Simulation summary

GdVO$_{3}$(100) surface [Pnma, orthorhombic], 5.6 Å thick by DFT-PBEsol (remark: not the ground state) -> surface energy σ 1.38 J m⁻²
TaNb2W2Mo [Amm2] by SevenNet-0 (machine-learned potential) -> bulk modulus B$_{0}$ 222 GPa
CdZnO$_{2}$(100) surface [Pna2$_{1}$, orthorhombic], 11.8 Å thick by DFT (r2SCAN) -> ionisation energy 5.64 eV
Mn2NiAl3 [P4/mmm] by DFT-PBEsol -> average DOS within approximately ±0.2 eV of the Fermi level 0.494 states/eV per atom, spin polarisation near the Fermi level -29.51 %, highest spin moment of any atom 2.162 μB
Zr3N4 [R-3m], (11-20) surface, 5.1 Å film by hybrid DFT (HSE06) -> surface energy σ 2.35 J m⁻²
Y4ScAg5 [P4/mmm], (101) surface, 10.3 Å film by DFT (LDA) (remark: doubtful: it includes the strain energy of another functional's geometry) -> surface energy σ 1.54 J m⁻²
ScGeTe$_{3}$ [P2$_{1}$/m, monoclinic], free-standing 2D crystal, 1 layer thick by r²SCAN+rVV10 -> cleavage energy 0.31 J m⁻²
rhombohedral molybdenum diboride, nickel replacing molybdenum (Ni$_{\mathrm{Mo}}$), 1/8 substitution by DFT-PBEsol -> average DOS within approximately ±0.4 eV of the Fermi level 0.369 states/eV per atom
CsHg$_{2}$GaSe$_{4}$(001) surface [I222, orthorhombic], 4.6 Å thick by DFT (LDA) (remark: doubtful: it includes the strain energy of another functional's geometry) -> surface energy σ 0.21 J m⁻²
RuCoCu$_{2}$Al$_{5}$ [Imm2, orthorhombic] by DFT-PBEsol -> average DOS within approximately ±0.2 eV of the Fermi level 0.562 states/eV per atom, spin polarisation near the Fermi level -3.39 %, highest spin moment of any atom 1.003 μB
Sr5Ca [P4/mmm] by hybrid DFT (HSE06) (remark: doubtful: it includes the strain energy of another functional's geometry) -> formation energy per atom 0.02 eV/atom
In$_{8}$N$_{5}$P$_{3}$ [Pm, monoclinic] by DFT (r2SCAN) -> average DOS within approximately ±0.4 eV of the Fermi level 0.065 states/eV per atom
Sc$_{3}$GeS$_{2}$(001) surface [Immm, orthorhombic], 22.3 Å thick by DFT (r2SCAN) -> calculated VBM–CBM gap 0.00 eV
IrPd$_{3}$In$_{4}$ [P4/mmm, tetragonal], neutral indium monovacancy (V$_{\mathrm{In}}$) (next to 6 In and 8 Pd), 32 atoms/cell by MS-PBEl -> average DOS within approximately ±0.4 eV of the Fermi level 0.367 states/eV per atom
MgBiO$_{3}$ [R3, rhombohedral], sodium replacing magnesium (Na$_{\mathrm{Mg}}$) (site 2 of 2), 1/8 substitution by hybrid DFT (HSE06) -> substitution energy 3.42 eV
Ti$_{3}$Co$_{4}$Cu [R$\bar{3}$m, rhombohedral], neutral copper on the titanium site (Cu$_{\mathrm{Ti}}$) (8-fold site), 32 atoms/cell by DFT (r2SCAN) -> mean outward displacement of first-shell atoms from the defect site 0.051 angstrom, maximum host-atom displacement 0.090 angstrom